| crystal | space group | method | first-neighbor distance r(Ag–Ag) [Å] | nearest-neighbour bond length d(Pd–Ag) [Å] | nearest-neighbour bond length d(Ag–Au) [Å] |
|---|---|---|---|---|---|
| Au₂Ag₉Pd | P4/mmm, tetragonal | DFT (r2SCAN) | 2.86 | 2.86 | 2.90 |